First-principles data

Crystal; System; Theory; Remark; Standard Gibbs energy change at 25 °C [kJ/mol]
aqueous conversion of [Sn(C2H6O7P2)(H2O)3] (roughly square pyramidal, singlet, ligand bound by 2 phosphoryl O, protonated at alcohol O and phosphoryl O ×2) to [Sn(C2H6O7P2)(H2O)2] (seesaw, singlet, ligand bound by 2 phosphoryl O, protonated at alcohol O and phosphoryl O ×2); "balanced by liquid water; ligand, in any protonation state: 1-hydroxyethane-1,1-diphosphonate"; LC-ωPBE-D3(BJ)/SMD//B3LYP-D4 with no outer waters; not checked against measurements; -10.9
aqueous conversion of [NbO(O2)(OH)(H2O)3] (distorted pentagonal bipyramidal, singlet, ligand bound by 2 O) to [Nb(O2)(OH)3(H2O)2] (pentagonal bipyramidal, singlet, ligand bound by 2 O); "balanced by liquid water; ligand, in any protonation state: peroxide"; r2SCAN-D4/SMD//B3LYP-D4 with no outer waters; not checked against measurements; -17.4
aqueous conversion of [In(C3H4N2)(H2O)5]³⁺ (octahedral, singlet, ligand bound by 1 ring N, protonated at ring N) to [In(C3H4N2)(H2O)6]³⁺ (pentagonal bipyramidal, singlet, ligand bound by 1 ring N, protonated at ring N); "balanced by liquid water; ligand, in any protonation state: imidazole"; ωB97M-V/SMD//B3LYP-D4 with no outer waters; not checked against measurements; 17.0
aqueous conversion of [Cu(H3SiO4)(H2O)5]⁺ (octahedral, doublet, ligand bound by 1 O, protonated at O ×3) to [Cu(H3SiO4)(H2O)3]⁺ (square planar, doublet, ligand bound by 1 O, protonated at O ×3); "balanced by liquid water; ligand, in any protonation state: silicate"; r2SCAN-D4/SMD//B3LYP-D4 with no outer waters; not checked against measurements; 6.9
aqueous conversion of [Hf(SO4)(OH)2(H2O)3] (distorted octahedral, singlet, ligand bound by 1 sulfuryl O) to [Hf(SO4)(OH)2(H2O)4] (dodecahedral, singlet, ligand bound by 2 sulfuryl O); "balanced by liquid water; ligand, in any protonation state: sulfate"; r2SCAN-D4/SMD//B3LYP-D4 with no outer waters; not checked against measurements; 14.0
aqueous conversion of [MnF3(OH)(H2O)2]²⁻ (octahedral, sextet) to [MnF3(OH)]²⁻ (tetrahedral, sextet); any H2O consumed or released counted as liquid water; ωB97M-V/SMD//B3LYP-D4 with 12 explicit outer waters and a learned potential's vibrations; "not checked against measurements; unsure by about 10 kJ/mol"; 5.0
aqueous conversion of [Nb(C6H6O7)(OH)3] (distorted octahedral, singlet, ligand bound by 1 alcohol O and 2 carboxyl O, protonated at carboxyl O ×2) to [NbO(C6H6O7)(OH)(H2O)2] (octahedral, singlet, ligand bound by 1 alcohol O and 1 carboxyl O, protonated at carboxyl O ×2); "balanced by liquid water; ligand, in any protonation state: citrate"; r2SCAN-D4/SMD//B3LYP-D4 with no outer waters; not checked against measurements; 22.3
the aqueous conversion of [RuF4(OH)(H2O)]⁻ (octahedral, triplet) to [RuF4(OH)(H2O)]⁻ (octahedral, singlet); -; PBE0-D3(BJ)/SMD//B3LYP-D4 with no outer waters; not checked against measurements; 85.1
aqueous conversion of [TiOF2(OH)2]²⁻ (distorted square pyramidal, singlet) to [TiF2(OH)4]²⁻ (octahedral, singlet); any H2O consumed or released counted as liquid water; ωB97M-V/SMD//B3LYP-D4 with no outer waters; not checked against measurements; 18.8
aqueous conversion of [RuF4(OH)2]²⁻ (octahedral, triplet) to [RuF4(OH)2]²⁻ (octahedral, singlet); -; ωB97M-V/SMD//B3LYP-D4 with no outer waters; not checked against measurements; 69.1
aqueous conversion of [SbF3(H2O)2] (roughly square pyramidal, singlet) to [SbF3] (trigonal pyramidal, singlet); any H2O consumed or released counted as liquid water; LC-ωPBE-D3(BJ)/SMD//B3LYP-D4 with no outer waters; not checked against measurements; -11.4
aqueous conversion of [Ba(H2O)9]²⁺ (capped square antiprismatic, singlet) to [Ba(H2O)8]²⁺ (square antiprismatic, singlet); any H2O consumed or released counted as liquid water; r2SCAN-D4/SMD//B3LYP-D4 with no outer waters; not checked against measurements; -2.4
aqueous conversion of [CoF(H2O)5]²⁺ (octahedral, singlet) to [CoF(H2O)5]²⁺ (octahedral, quintet); -; LC-ωPBE-D3(BJ)/SMD//B3LYP-D4 with no outer waters; not checked against measurements; 13.5
aqueous conversion of [Cu(C5H7NO4)(H2O)]⁻ (distorted T-shaped, singlet, ligand bound by 1 amine N and 1 carboxyl O) to [Cu(C5H7NO4)(H2O)3]⁻ (tetrahedral, singlet, ligand bound by 1 amine N); "balanced by liquid water; ligand, in any protonation state: L-glutamate"; PBE0-D3(BJ)/SMD//B3LYP-D4 with no outer waters; not checked against measurements; 22.8
aqueous conversion of [In(C4H13N3)(H2O)3]³⁺ (distorted octahedral, singlet, ligand bound by 3 amine N) to [In(C4H13N3)(H2O)4]³⁺ (capped trigonal prismatic, singlet, ligand bound by 3 amine N); "balanced by liquid water; ligand, in any protonation state: diethylenetriamine"; r2SCAN-D4/SMD//B3LYP-D4 with no outer waters; not checked against measurements; 12.0
aqueous conversion of [Si(C6H6O7)(OH)3]⁻ (trigonal bipyramidal, singlet, ligand bound by 1 alcohol O and 1 carboxyl O, protonated at carboxyl O ×2) to [Si(C6H5O7)(OH)2]⁻ (tetrahedral, singlet, ligand bound by 1 alcohol O and 1 carboxyl O, protonated at carboxyl O); "balanced by liquid water; ligand, in any protonation state: citrate"; LC-ωPBE-D3(BJ)/SMD//B3LYP-D4 with no outer waters; not checked against measurements; 2.4
aqueous conversion of [TiO(H2O)5]²⁺ (octahedral, singlet) to [Ti(OH)2(H2O)4]²⁺ (octahedral, singlet); any H2O consumed or released counted as liquid water; LC-ωPBE-D3(BJ)/SMD//B3LYP-D4 with no outer waters; not checked against measurements; 15.5
aqueous conversion of [WO2F3(H2O)]⁻ (distorted octahedral, singlet) to [WO2F3]⁻ (trigonal bipyramidal, singlet); any H2O consumed or released counted as liquid water; PBE0-D3(BJ)/SMD//B3LYP-D4 with no outer waters; not checked against measurements; -1.8
aqueous conversion of [CoF4(H2O)2]⁻ (octahedral, singlet) to [CoF4(H2O)2]⁻ (octahedral, quintet); -; r2SCAN-D4/SMD//B3LYP-D4 with no outer waters; not checked against measurements; -20.7
the aqueous conversion of [Ce(NH3)(OH)(H2O)7]³⁺ (capped square antiprismatic, singlet) to [Ce(NH3)(OH)(H2O)6]³⁺ (square antiprismatic, singlet); balanced by liquid water; LC-ωPBE-D3(BJ)/SMD//B3LYP-D4 with no outer waters; not checked against measurements; -18.0
the aqueous conversion of [As(OH)2(H2O)]⁺ (trigonal pyramidal, singlet) to [As(OH)2(H2O)2]⁺ (seesaw, singlet); balanced by liquid water; r2SCAN-D4/SMD//B3LYP-D4 with no outer waters; not checked against measurements; 0.5
aqueous conversion of C6H8NO6⁻ (singlet, protonated at amine N and carboxyl O) to C6H8NO6⁻ (singlet, closed by a hydrogen bond from an acidic OH to another of its oxygens, protonated at carboxyl O ×2); ligand, in any protonation state: nitrilotriacetate; ωB97M-V/SMD//B3LYP-D4 with no outer waters; not checked against measurements; -1.9
aqueous conversion of [Ni(C2H4NO2)(OH)(H2O)3] (octahedral, triplet, ligand bound by 1 amine N and 1 carboxyl O) to [Ni(C2H4NO2)(OH)(H2O)2] (square pyramidal, triplet, ligand bound by 1 amine N and 1 carboxyl O); "balanced by liquid water; ligand, in any protonation state: glycinate"; r2SCAN-D4/SMD//B3LYP-D4 with no outer waters; not checked against measurements; 10.7
the aqueous conversion of [Ni(HPO4)(H2O)5] (octahedral, triplet, ligand bound by 1 phosphoryl O, protonated at phosphoryl O) to [Ni(HPO4)(H2O)4] (octahedral, triplet, ligand bound by 2 phosphoryl O, protonated at phosphoryl O); "balanced by liquid water; ligand, in any protonation state: phosphate"; PBE0-D3(BJ)/SMD//B3LYP-D4 with no outer waters; not checked against measurements; 18.1